[DFT-PBEsol] cubic AlGa3Sb4 (P-43m, cubic): formation energy from the elements = -0.12 eV/atom